compound	symmetry	system	theory	remark	energy relative to the Cm order with 33% unlike pairs [meV/atom]
In3NAsSb	Cm	Cm order with 56% unlike pairs	HSEsol	doubtful: it includes the strain energy of another functional's geometry	-49.83